{"formula": "AuRb₂Br", "sg": "Cmcm, orthorhombic", "xc": "r2SCAN", "r2SCAN band gap without spin-orbit coupling [eV]": 0.71}
{"formula": "C16H15ClN2OS", "sg": "P-1", "xc": "r2SCAN+rVV10", "absolute value of the nuclear quadrupole coupling constant of sulfur [MHz]": 33.7, "max. NQR freq. (S) [MHz]": 18.6, "V_zz(Cl) [×10²¹ V/m²]": 35.1, "quadrupole asymmetry parameter for chlorine": 0.12, "absolute value of the nuclear quadrupole coupling constant of chlorine [MHz]": 69.2, "max. NQR freq. (Cl) [MHz]": 34.7}
{"formula": "Mn₄LaB₄", "sg": "P2/c, monoclinic", "xc": "r2SCAN", "partial DOS of La 5d states at E_F per eV and La atom": 0.34, "partial DOS of La 4f states at E_F per eV and La atom": 0.064, "partial DOS of Mn 3d states at E_F per eV and Mn atom": 0.77, "partial DOS of B 2p states at E_F per eV and B atom": 0.16}
{"formula": "Li5ReN4", "sg": "Pmmn", "xc": "r2SCAN", "elastic stiffness constant C44 [GPa]": 60.6, "elastic stiffness constant C55 [GPa]": 36.6, "elastic stiffness constant C66 [GPa]": 52.8}
{"formula": "AuGdBaSe₂S", "sg": "Cmcm, orthorhombic", "xc": "r2SCAN+rVV10", "Gd-site μ_spin magnitude (incl. SOC) [μ_B]": 6.95}
{"formula": "InPd₄Ca₂As₃", "sg": "P4̄m2, tetragonal", "xc": "r2SCAN", "real part of the relative permittivity at 633 nm": -6.8, "optical dielectric constant (imaginary part, 633 nm)": 9.6}
{"formula": "AmCrOS₂", "sg": "C2/m, monoclinic", "xc": "r2SCAN", "Am-site μ_spin magnitude (incl. SOC) [μ_B]": 5.23, "total spin magnetization with SOC [μB per formula unit]": 8.84}
{"formula": "HgSrF₆", "sg": "R3̄m, rhombohedral", "xc": "HSE06", "calculated bandgap energy [eV]": 2.3}
{"formula": "PdRhV₂", "sg": "P4/mmm, tetragonal", "xc": "r2SCAN", "dip position in the reflection spectrum [nm]": 510, "minimum reflectance of the dip [%]": 59}
{"formula": "Zn₁₂Au₆Rh", "sg": "R3̄m, rhombohedral", "xc": "r2SCAN", "real part of the relative permittivity at 633 nm": -12, "optical dielectric constant (imaginary part, 633 nm)": 30}
{"formula": "GaRuFeTa", "sg": "F4̄3m, cubic", "xc": "r2SCAN + SOC", "SOC-induced split-off energy of the valence band [eV]": 0.068, "spin-orbit-induced spin splitting in the valence band [meV]": 0.00, "CB spin splitting [meV]": 0.00}
{"formula": "ordered K₀.₅Na₀.₅PuBr₄", "sg": "P2/m, monoclinic", "xc": "r2SCAN+rVV10 shifted to the HSE06 gap", "long-wavelength index of refraction": 1.73, "ε_∞": 2.98, "real refractive index (589 nm)": 1.75, "optical anisotropy Δn in the long-wavelength limit": 0.075, "optical anisotropy Δn (589 nm)": 0.082, "Abbe number (ν_d)": 39}
{"formula": "Fe5Ga", "sg": "C2/m", "xc": "r2SCAN", "average Bader volume of Fe [Å^3]": 11.8, "average Bader volume of Ga [Å^3]": 12.9}
{"formula": "Rb2Pd4U6S17", "sg": "P4/mnc", "xc": "r2SCAN", "number of electrons in occupied 4p states per Rb atom": 6.0, "occupied Rb 4p band center relative to the valence band maximum [eV]": -11.01, "number of electrons in occupied 4d states per Pd atom": 8.8, "occupied Pd 4d band center relative to the valence band maximum [eV]": -3.35, "number of electrons in occupied 6d states per U atom": 2.4, "number of electrons in occupied 5f states per U atom": 2.8}
{"formula": "BiKGeS₃", "sg": "P2₁/m, monoclinic", "xc": "r2SCAN+rVV10", "absolute value of the nuclear quadrupole coupling constant of bismuth [MHz]": 39.4, "max. NQR freq. (Bi) [MHz]": 6.36, "V_zz(Ge) [×10²¹ V/m²]": -11.4, "quadrupole asymmetry parameter for germanium": 0.14, "absolute value of the nuclear quadrupole coupling constant of germanium [MHz]": 54.2, "max. NQR freq. (Ge) [MHz]": 9.02}
{"formula": "Cs2AgAuCl6", "sg": "Fm-3m", "xc": "r2SCAN+rVV10", "number of electrons in occupied 3p states per Cl atom": 5.5, "mean energy of the filled chlorine 3p states measured from the Fermi level [eV]": -2.78}
{"formula": "CuIn3Ga3Ge2", "sg": "P-62m", "xc": "r2SCAN", "⟨q_Bader⟩(Cu) [e]": -0.41, "⟨q_Bader⟩(In) [e]": 0.39, "⟨q_Bader⟩(Ga) [e]": 0.10, "⟨q_Bader⟩(Ge) [e]": -0.53}
{"formula": "ordered Ba₀.₂Ca₀.₈Ag", "sg": "P4/mmm, tetragonal", "xc": "r2SCAN", "bulk modulus [GPa]": 37}
{"formula": "Ga₅Cu₂La", "sg": "Immm, orthorhombic", "xc": "r2SCAN", "spectral width of the indefinite-permittivity range [eV]": 0.00, "interband ε_2 averaged over 800–2500 nm": 46}
{"formula": "S₄Br₂O₁₅", "sg": "P1, triclinic", "xc": "r2SCAN+rVV10 shifted to the HSE06 gap", "direct absorption onset at α = 1 μm⁻¹ [eV]": 4.12, "calculated onset–gap separation (E_onset − E_gap) [eV]": 0.02, "direct absorption onset at α = 10 μm⁻¹ [eV]": 4.65, "direct absorption coefficient at 589 nm [per μm]": 0.00, "limiting efficiency of a 0.5-micrometre-thick solar cell based on the direct absorption spectrum [%]": 0.0}
{"formula": "Zr3NbAl2C2", "sg": "P3m1", "xc": "r2SCAN", "elastic stiffness constant C11 [GPa]": 277, "elastic stiffness constant C12 [GPa]": 63.2, "elastic stiffness constant C13 [GPa]": 88.3, "elastic stiffness constant C33 [GPa]": 246, "elastic stiffness constant C44 [GPa]": 109, "elastic stiffness constant C14 [GPa]": -0.1}
{"formula": "Mg2Pt5Si", "sg": "Pbam", "xc": "r2SCAN", "real part of the relative permittivity at 633 nm": -11, "optical dielectric constant (imaginary part, 633 nm)": 32}
{"formula": "PtNi₃Mg₃O₈", "sg": "R3̄m, rhombohedral", "xc": "r2SCAN+U shifted to the HSE06 gap", "long-wavelength index of refraction": 2.01, "ε_∞": 4.04, "real refractive index (589 nm)": 2.05, "optical anisotropy Δn in the long-wavelength limit": 0.018, "optical anisotropy Δn (589 nm)": 0.018, "Abbe number (ν_d)": 33}
{"formula": "ZnCsSbTe₃", "sg": "Cmcm, orthorhombic", "xc": "r2SCAN+rVV10", "absorptive part of the interband relative permittivity at 0.5 eV": 18, "absorptive part of the interband relative permittivity at 0.75 eV": 10, "absorptive part of the interband relative permittivity at 1 eV": 7.7, "absorptive part of the interband relative permittivity at 1.25 eV": 2.1, "absorptive part of the interband relative permittivity at 1.5 eV": 8.1, "absorptive part of the interband relative permittivity at 2 eV": 4.6}